Computed values

C2Ge2SnV3 (Pmm2) by HSE06 (remark: doubtful: the cell isn't fully relaxed) → volume 17 Å³ per atom
ordered In0.2Ga0.8P0.6Sb0.4 (R3m), (0001) biaxial strain, ε = -1.5% by r2SCAN50 → volume 23 Å³ per atom
AsCdGePSn (P1) by r2SCAN+SOC → volume 24 Å³ per atom
cesium silver lead fluoride (CsAgPbF6) (P312) by PBEsol → volume 22 Å³ per atom